First-principles data

formula  symmetry  system  functional  remark  result  observed
MgYAl4  P-3m1  (10-10) surface, 4.8 Å film  r2SCAN meta-GGA  -  average nearest-neighbor distance 2.835 Å; film thickness measured between the outermost atomic centers 3.398 Å; smallest interatomic separation 2.672 Å  -
PtPd6Cu  #123  Ag_Cu center, on 1 of 4 sublattice sites  HSE06 hybrid DFT  -  electronic DOS in a window of about ±0.4 eV centered on the Fermi energy 1.060 states/eV per atom  -
LaCoIn5  #123  Zr_La center, on 1 of 4 sublattice sites  HSE06 hybrid DFT  -  electronic DOS in a window of about ±0.4 eV centered on the Fermi energy 0.344 states/eV per atom  -
ordered AlP0.6Sb0.4  #44  Al_P⁰ center (site 2 of 2), 50-site supercell  DD-r2SCANH  -  calculated maximum gap around the Fermi energy 0.329 eV; largest atomic spin magnetic moment 0.156 μB  -
BaMgLa2O5  #71  Sr_Ba center, on 1 of 5 sublattice sites  r2SCAN meta-GGA  doubtful: the result may have an error that comes from the set-up or the analysis  average nearest-neighbor distance at the 10-coordinate dopant site 3.015 Å  -
CaMgLaAg  #99  -  r2SCAN meta-GGA  -  unit cell dimension a 3.810 Å; c-axis length 7.927 Å  -
Au2Cu2Sn  #127  Pb_Sn center, on 1 of 6 sublattice sites  r2SCAN meta-GGA  -  electronic DOS in a window of about ±0.4 eV centered on the Fermi energy 0.256 states/eV per atom  -
SrCuP  #187  -  r2SCAN meta-GGA  -  electronic DOS in a window of about ±0.2 eV centered on the Fermi energy 0.192 states/eV per atom; average band velocity magnitude at EF 3.269 10⁵ m/s  -
LuCo3B2  #191  Zr_Lu center, on 1 of 6 sublattice sites  r2SCAN meta-GGA  -  substitution energy E_sub -0.3 eV  -
LiGdS2  R-3m  -  DFT (PBEsol)  -  unit cell dimension a 3.907 Å; c-axis length 18.17 Å; crystal density 4.735 g/cm³; average nearest-neighbor distance 2.710 Å; average distance d_avg from Gd to the 6 nearest atoms 2.731 Å  -
(100)-oriented Co3Pt4Ni surface  #139  5.7 Å thin film  PBEsol+DMFT  -  calculated band gap 0.0 eV  -
copper(I) dicyanamide  #63  Ir_Cu center, 25% Ir substitution  HISS  -  calculated maximum gap around the Fermi energy 1.421 eV; calculated occupied-unoccupied gap 1.421 eV  -
Ti3Si5C8  #8  Al_Si center (site 5 of 5), on 1 of 10 sublattice sites  mBEEF  doubtful: it includes the strain energy of another functional's geometry  substitution energy E_sub 1.4 eV  -
RbSb  P212121  -  sX-LDA  -  calculated band gap 0.7 eV  band gap 0.88 eV
GeSi3C3Sn  C2  neutral Sn-on-Si antisite (next to 2 C), 32-atom cell, from the pure elements  DFT (PBEsol)  -  E_f 2.1 eV  -
ordered In0.5Ga0.25Al0.25N  #38  O_N center (next to 2 Ga and 2 In), 12.5% O substitution  r2SCAN meta-GGA  -  unit cell dimension a 3.338 Å; b lattice parameter 6.632 Å; c-axis length 9.580 Å; average nearest-neighbor distance at the 4-coordinate dopant site 2.100 Å; ΔV/V (per-atom volumes) 1.400 %  -
(001)-oriented ZrCo4P2 surface  #136  3.5 Å thin film  HSE06 hybrid DFT  doubtful  EA 4.0 eV  -
SnGe5Se3TeS2  #8  -  HSE06 hybrid DFT  doubtful: it includes the strain energy of another functional's geometry  mixing energy relative to SnGe5Se3Te3 and SnGe5Se3S3 in the Cm structure -9.813 meV per atom  -
(11-20)-oriented RuIr surface  #187  5.4 Å thin film  rev-vdW-DF2  doubtful: it includes the strain energy of another functional's geometry  surface energy 3.7 J/m2  -
(100)-oriented Ba4LaO5 surface  #79  4.3 Å thin film  r2SCAN meta-GGA  -  vacuum work function 1.9 eV  -
La2ZnPtO6  R-3  (11-20) surface, 8.5 Å film  DFT (PBEsol)  -  ionisation energy 5.5 eV  -
Ni3Au3Te8  R-3m  In substituting for Au (6-fold site), 1 in 6  WC  -  electronic DOS in a window of about ±0.4 eV centered on the Fermi energy 0.624 states/eV per atom  -
HfZrSe2Te2  Pm  sheet, 4 layers  rVV10  -  electronic DOS in a window of about ±0.2 eV centered on the Fermi energy 0.178 states/eV per atom  -
Ba4Ga2O  P21/m  neutral Ga vacancy (7-fold site), 28-atom cell  r2SCAN meta-GGA  -  electronic DOS in a window of about ±0.4 eV centered on the Fermi energy 0.742 states/eV per atom  -
PtPdAl  #62  Hg_Al center, on 1 of 8 sublattice sites  DFT (PBEsol)  -  electronic DOS in a window of about ±0.4 eV centered on the Fermi energy 0.355 states/eV per atom  -
(110)-oriented HfTe4 surface  #124  18.4 Å thin film  vdW-DF-cx  -  electronic DOS in a window of about ±0.2 eV centered on the Fermi energy 0.233 states/eV per atom  -
ordered Hg0.5Zn0.5Te  #3  -  r2SCAN meta-GGA  -  unit cell dimension a 6.361 Å; b lattice parameter 6.347 Å; c-axis length 9.962 Å  -
La2Pt4CuSi3  #21  V_Si⁰ center (5-fold site), 40-atom cell, μi = μi(pure element)  r2SCAN meta-GGA  doubtful  E_f 2.4 eV  -
Hf2MoPt  #225  Zr_Hf center, 12.5% Zr substitution  DFT (PBEsol)  -  electronic DOS in a window of about ±0.4 eV centered on the Fermi energy 0.426 states/eV per atom  -
CoMg2In2  #123  -  DFT (PBEsol)  doubtful: the cell and its end members may not have kept one structure  mixing energy relative to CoIn4 and CoMg4 in the Pm-3m structure -76.15 meV per atom  -
CuAsO2  #2  2D slab, layer number N = 1  MS1  -  EA 2.6 eV  -
Ti5Pd3  #123  Pd_Ti⁰ center (site 2 of 3), 32-site supercell  r2SCAN+SOC  -  electronic DOS in a window of about ±0.4 eV centered on the Fermi energy 0.994 states/eV per atom  -